DFT results

r2SCAN+rVV10//rev-vdW-DF2 gives formation of cyclo[CH(Si)CHCHCHCH]* and I* from cyclo[CH(SiI)CHCHCHCH]* on the CoSi₂(110) facet with Co/Si termination (remark: not checked against measurements) a reaction energy E_rxn, non-interacting separate adsorbates of -0.30 eV.
PBE0-D3(BJ)//ωB97X-D3(BJ) gives the association complex formed by CuI and BCl₃ in the gas phase before they exchange ligands to yield CuCl and BCl₂I (singlet state) (remark: not checked against measurements) a H − H(separated reactants) at 298 K of -67.2 kJ/mol.
rev-vdW-DF2 gives the AlH(acetylacetonato) adsorbate on Al/Ru-terminated RuAl(110) (acac: acetylacetonate) a nearest surface Ru distance from adsorbate Al of 2.43 angstrom, a shortest adsorbate-surface Al-Al bond length of 2.89 angstrom, a nearest surface Ru distance from adsorbate H of 1.70 angstrom, a r_max(C–C), adsorbate-internal bonds of 1.49 angstrom, a longest Al-O bond length in the adsorbate of 1.84 angstrom and a r(C–O) within the adsorbate of 1.30 angstrom.
r2SCAN+rVV10 gives the reaction O-H* + P(NMe2)3 → O-P(NMe2)2* + HNMe2 (first ligand exchange) on hydroxylated α-Al₂O₃(0001), with 15.3 bridging OH per nm² (calculated in a cell of 1.37 square nanometers) (remark: so low a frequency is only rough) a lower bound on the magnitude of the TS imaginary frequency of 102 1/cm.
rev-vdW-DF2 predicts that the cleavage of SiH₂I₂* into SiHI₂* and H* on the (111) face of Ni/Si-terminated NiSi predosed with 1.9 Me-amd per square nanometre (1.54 nm² cell, Me-amd: N,N'-dimethylacetamidinate) (remark: this method missed its lab check on clean surfaces' barriers; the layer rearranges into a higher form than its reference, and a lower one may exist; the search may have missed a lower arrangement of the layer; getting through the layer probably has a higher barrier; only an estimate, as no saddle converged) has an E_a of the reverse step, with the products adsorbed apart as the reference of 1.44 eV and an apparent activation energy relative to the gas-phase reactant of -0.47 eV.
r2SCAN meta-GGA predicts that an O atom (bonded to 1 In and 3 Zn at 1.98 to 2.13 Å) in a-In-Zn-O (cation ratio In:Zn = 1:3) (undefected host, quenched structure no. 5) (remark: such values missed their lab check; a learned potential made the glass) has a C_Q(¹⁷O) of -3.71 MHz and a quadrupolar asymmetry parameter η_Q of 0.85.
self-consistent HSE06 on r2SCAN+rVV10 geometries gives an MFM capacitor at V = 0 (film: Pca21 ZrO₂ (001), both electrodes: MoN (0001) with Mo termination) (MFM stack with abrupt interfaces, single-domain FE of 8 cation layers, NiAs-type MoN strained to the FE lattice, P counted from nonpolar cubic fluorite) (remark: the same calculation in HSE06 missed its lab check; the electrode is strained by up to 7.6%; a hybrid is unreliable in the metal) a Φ_n (P pointing away from the interface) of 1.49 eV, an n-type SBH (polarization into the interface) of 2.46 eV, a Schottky barrier for holes Φ_Bp (P away from the contact) of 4.05 eV and a hole Schottky barrier height with polarization pointing toward the interface of 3.09 eV.
r2SCAN meta-GGA predicts that C on Ga's site with added H near the interface of Si3N4 on the polar faces of GaN (0.5 Å deep in GaN, interface 1, Ga-face (0001) GaN/Si₃N₄) (remark: one site in one model; a metastable level in HSE06; includes a wider rearrangement of the stack; the same calculation in HSE06 missed its lab check) has a +2/+1 CTL relative to the GaN VBM of 1.71 eV and a +1/0 CTL relative to the GaN VBM of 1.59 eV.
r2SCAN+rVV10 predicts that the reaction HF(g) → F(surface) + 1/2 H2(g) on clean Ag(111) surface after uptake of 20.8 F atoms/nm² (simulation cell with a 0.86 nm² cross-section parallel to the surface) (remark: this method missed its lab check; a rebuilt layer, which a real surface needn't reach) has an average ΔE of reaction over the coverage range from zero to the present coverage of 0.20 eV.
PBEsol on HSE06 geometries gives substitutional cadmium on the gallium site paired with a phosphorus vacancy defect (Cd_{Ga}–Vac_{P}) in GaP (charge +1, spin 1/2, about Cs symmetry, nucleus: Ga with 4 P at 2.36 to 2.39 Å, 3.68 Å from the atom with the most spin, mean of 2 alike, the lower in isotropic coupling's size of 2 such) (remark: this charge is never the stable one) an atomic spin population (Voronoi partitioning) of 0.007 electrons.
r2SCAN+rVV10 gives the etch step (*O)SiCl3 + HCl(g) → *OH + SiCl4(g) (HCl breaking the last Si-O back bond; once the site has reacted with 2 HCl) on Cl-terminated α-cristobalite SiO₂(101) (4.9 Cl nm⁻²) (computational cell spanning 1.63 nm² in the surface plane) (remark: this method missed its lab check on barriers) an E_a (from the adsorbed state) of 1.47 eV, a transition-state energy minus the sum of the isolated reactant energies of 1.26 eV, an energy barrier for the back reaction from the adsorbed product complex of 1.19 eV and an overall energy barrier (largest increase from any state to a subsequent one, including desorption) of 1.47 eV.
r2SCAN meta-GGA gives substitutional carbon on the oxygen site (C_{O}) in HfO₂ (space group Pca2₁) (at the O site with 3 Hf neighbors (average distance 2.10 Å), spin moment 0 μB in the 0 charge state and 1 μB in the -1 charge state, with the -1 charge state in a metastable structure) (remark: a lower electronic state was found; such values missed their lab check) a Franck–Condon relaxation energy in charge state 0 after a vertical transition from charge state -1 of 1.11 eV.
harmonic transition-state theory on rev-vdW-DF2 predicts that the reaction Cu(dmap)2* → Cu(dmap)* + dmap* on Al-terminated θ-CuAl2(001) precovered with 5.5 C2H5 per nm² (1.83 nm² cell, dmap: 1-dimethylamino-2-propoxide) (remark: this method missed its lab check on clean surfaces' barriers; the surface itself rearranges; the layer rearranges into a higher form than its reference, and a lower one may exist; any barrier to entering the layer is left out; may be too fast, as any rise to the separated fragments isn't counted) has a log10 of the unblocked reaction probability per gas-surface encounter at 300 °C (no blocking by the layer) of -6.1.
r2SCAN meta-GGA gives a Zn atom (bonded to 4 O; to 5 O without the defect; 2.41 Å from the defect) at an O vacancy with one H 2.3 Å away (charge +1; as H on metal; the missing O was bonded to 1 In, 1 Ga and 2 Zn; the metals nearest to the vacant site are Ga at 2.0 Å, Zn at 2.2 Å, Zn at 2.4 Å, In at 3.0 Å and Ga at 3.1 Å) in amorphous InGaZnO4 (remark: such values missed their lab check; a learned potential made the glass) a ⁶⁷Zn NQCC (C_Q) of 28.1 MHz and a quadrupolar asymmetry parameter η_Q of 0.82.
HSE06 on r2SCAN geometries gives the 36 Ga atoms in amorphous mixed oxide of indium, gallium and zinc in the atomic proportions 2:3:1 (undefected host, quenched structure no. 3) (remark: such values missed their lab check; a learned potential made the glass) an all-site mean magnitude of C_Q (eQV_zz/h) for ⁷¹Ga of 15.5 MHz, an average magnitude of C_Q(⁷¹Ga) for the 22 Ga atoms bonded to 4 O of 16.7 MHz and an average magnitude of C_Q(⁷¹Ga) for the 14 Ga atoms bonded to 5 O of 13.7 MHz.
DD-PBE0 on HSE06 geometries predicts that substitutional gold on the hafnium site (Au_{Hf}) in HfZrO₄ (space group Pc) (polar orthorhombic phase, Hf and Zr in alternate (001) planes, charge -2, spin 1/2, about C1 symmetry, nucleus: Zr with 7 O at 2.05 to 2.23 Å, 3.44 Å from the atom with the most spin) (remark: hardly checked against measurements for such a metal; the isotropic part is numerically unsure by about 3 MHz; the isotropic part lacks core polarization) has an isotropic hyperfine parameter a for zirconium-91 of 2.75 MHz.